compound, space group, method, remark, MoGe2–VGe2 mixing energy (I4/mmm endmembers as reference) [meV/atom]
VMo3Ge8, #71, mBEEF, doubtful: it includes the strain energy of another functional's geometry, -2.652